First-principles data

rev-vdW-DF2 gives chd adsorbed on Ru(0001) precovered with 1.9 chd per nm² (1.59 nm² cell, chd: 1,3-cyclohexadiene) (remark: this method missed its lab check on clean surfaces) an E_ad (negative = bound) of -1.99 eV.

HSE06-D3//r2SCAN+rVV10 gives SiCl2 adsorbed on Si(111), with one H on each top Si atom (coverage 0.87 per nm², intact) (remark: not checked against measurements) an energy of adsorption, negative when adsorption is favorable of -0.56 eV.

optB88-vdW//rev-vdW-DF2 gives SiHCl3 on the Si-terminated (110) surface of Mo3Si precovered with 5.9 I/nm² (1.35 nm² cell) (remark: the same calculation in rev-vdW-DF2 missed its lab check on clean surfaces) an E_ad (negative = bound) of -0.41 eV.

rev-vdW-DF2 predicts that SiCl4 on the Si-terminated RhSi(011) surface (MnP type, axes b < a < c) with a precoverage of 20.2 Rh per nm² (1.58 nm² cell) (remark: this method missed its lab check on clean surfaces) has an E_ad (negative = bound) of -0.82 eV.

rev-vdW-DF2//r2SCAN+rVV10 gives C2H4 adsorbed on hydroxylated monoclinic HfO2(-111), with 2.3 terminal OH, 2.3 bridging OH and 2.3 H2O per nm² (coverage 0.76 per nm², intact) (remark: not checked against measurements) an energy of adsorption, negative when adsorption is favorable of -0.34 eV.

optB88-vdW//rev-vdW-DF2 predicts that SiH3CH3 adsorbed on Ru/Si-terminated CsCl-type RuSi(110) precovered with 2.1 tmm per nm² (0.97 nm² cell, tmm: trimethylenemethane) (remark: the same calculation in rev-vdW-DF2 missed its lab check on clean surfaces; it may split as it lands) has an E_ad (negative = bound) of -1.37 eV and an E_ads − E_ads(clean surface), positive if weaker of 0.09 eV.

rev-vdW-DF2 gives CH3C(O)CHCCH2 adsorbed on Si-terminated IrSi(011) (axes b < a < c) precovered with 2.5 OH per nm² (1.57 nm² cell) (remark: this method missed its lab check on clean surfaces) an E_ad (negative = bound) of -3.04 eV and an E_ads − E_ads(clean surface), positive if weaker of -0.10 eV.

rev-vdW-DF2//r2SCAN+rVV10 predicts that aniline adsorbed on fluorinated α-Al2O3(0001), with 5.1 terminal F and 5.1 bridging F per nm² (coverage 0.73 per nm², intact) (remark: not checked against measurements) has an energy of adsorption, negative when adsorption is favorable of -1.34 eV.

optB88-vdW//rev-vdW-DF2 predicts that HI on Cp-precovered Rh(111) (1.9 Cp/nm²) (1.57 nm² cell) (remark: the same calculation in rev-vdW-DF2 missed its lab check on clean surfaces) has an E_ad (negative = bound) of -0.64 eV.

RPBE//rev-vdW-DF2 predicts that CH3 adsorbed on Si-terminated tetragonal WSi2(112) precovered with 4.8 CH3 per nm² (1.24 nm² cell) (remark: the same calculation in rev-vdW-DF2 missed its lab check on clean surfaces) has an E_ad (negative = bound) of -0.89 eV and an E_ads − E_ads(clean surface), positive if weaker of 1.65 eV.

RPBE//rev-vdW-DF2 gives AlF2I(ads) on Ni2Al3(10-11) with Al termination (remark: the same calculation in rev-vdW-DF2 missed its lab check) an E_ad (negative = bound) of -2.03 eV and a ΔE_f [Al(s), HF(g), HI(g), H2(g) reference] of -5.26 eV.

r2SCAN+rVV10 predicts that MeOH adsorbed on bare zinc-blende ZnS(110) (coverage 0.82 per nm², intact) (remark: this method missed its lab check) has an energy of adsorption, negative when adsorption is favorable of -1.03 eV.